Calculated properties

Task: estimate the r2SCAN result for the sodium magnesium cadmium fluoride Na2MgCdF6 [P2_1/c].
Answer: formation enthalpy -3.08 eV/atom

Task: estimate the r2SCAN result for ZnInGa4 [C2/m].
Answer: real part of the dielectric function at 633 nm -39 and imaginary permittivity ε″ at 633 nm 28

Q: What does r2SCAN give for CaLa5Al3 intermetallic [P6_3/mcm]?
A: The resistivity × MFP, worst axis is 43.3 ×10⁻¹⁶ Ω m².

Task: estimate the r2SCAN result for WFe6Al5 intermetallic [Cmmm].
Answer: average partial charge on tungsten by Bader partitioning 0.05 e, average partial charge on iron by Bader partitioning -1.47 e and average partial charge on aluminum by Bader partitioning 1.76 e